Calculated properties

| Crystal | Space group | Method | Reflectance (450 nm) [%] | Reflectance (550 nm) [%] | Reflectance (633 nm) [%] | Reflectance (650 nm) [%] |
|---|---|---|---|---|---|---|
| Al4 Au3 La2 Sc1 | P-4m2 | r2SCAN | 51 | 49 | 56 | 56 |
| In3 Ir2 | P-3m1 | r2SCAN | 37 | 47 | 49 | 51 |